Computed values

Task: estimate the the RPA on the bulk modulus (on r2SCAN's orbitals) result for Ag$_2$HgSeSiTe$_3$ [Cm, No. 8].
Answer: bulk modulus in the random-phase approximation 36.2 GPa